Computed values

Calculations on Ti replacing Zr complexed with La replacing Zr in baddeleyite (zirconia) (charge 0, spin 1/2, about C1 symmetry, nucleus: Zr with 7 O at 2.02 to 2.36 Å, 2.18 Å from the atom with the most spin) with hybrid DFT (HSE06) (remark: a lower, rearranged state exists; the isotropic part is numerically unsure by about 3 MHz; the isotropic part lacks core polarization) yield an isotropic ⁹¹Zr hyperfine coupling a of 13.2 MHz.